formula, symmetry, case, theory, remark, result
monoclinic HfO₂, "P2₁/c, no. 14", "Hf interstitial, net spin 0 μB at charge +4 and 1 μB at charge +3", r2SCAN, the host also self-traps holes; such values missed their lab check, emission width at 0 K (hole capture at charge +3) 0.47 eV
low quartz (SiO₂), -, "S substitutional on O paired with an O monovacancy, net spin 1 μB at charge +1 and 0 μB at charge 0, in a metastable form at charge +1", HISS, one charge is never the lowest (negative U); such values missed their lab check, emission width at 0 K (electron capture at charge +1) 0.65 eV; emission width at 0 K (hole capture at charge 0) 0.64 eV
beta-Si₃N₄, "P6₃/m, no. 176", "Ta substitutional on Si, net spin 1 μB at charge 0 and 0 μB at charge -1", HSE06, the spin is unsure; a lower electronic state was found; such values missed their lab check, emission width at 0 K (hole capture at charge -1) 0.63 eV
4H-SiC, -, "C monovacancy, on the quasi-cubic site of C, net spin 1 μB at charge -1 and 0 μB at charge -2", r2SCAN, one charge is never the lowest (negative U); this level is far from its measurements; such values missed their lab check, emission width at 0 K (hole capture at charge -2) 0.35 eV
wurtzite GaN, "P6₃mc, no. 186", "Ru interstitial, net spin 0 μB at charge +2 and 1 μB at charge +1", HISS, one charge is never the lowest (negative U); such values missed their lab check, emission width at 0 K (hole capture at charge +1) 0.48 eV
Si-I, -, "Fe at a substitutional site, net spin 4 μB at charge 0 and 5 μB at charge -1", DD-r2SCAN, the spin is unsure; such values missed their lab check, emission width at 0 K (electron capture at charge 0) 0.10 eV; emission width at 0 K (hole capture at charge -1) 0.09 eV
beta-Ga2O3, C2/m, "As on O's site, on the O site with 3 Ga neighbours at a mean 1.87 Å, net spin 0 μB at charge +1 and 1 μB at charge 0, in a metastable form at charge 0", DD-r2SCAN, one charge is never the lowest (negative U); the host also self-traps holes; such values missed their lab check, emission width at 0 K (hole capture at charge 0) 0.53 eV
zinc-blende SiGe, -, "Nb substitutional on Si, an ordered alloy, net spin 1 μB at charge 0 and 2 μB at charge -1", HSE06, such values missed their lab check, emission width at 0 K (electron capture at charge 0) 0.06 eV; emission width at 0 K (hole capture at charge -1) 0.06 eV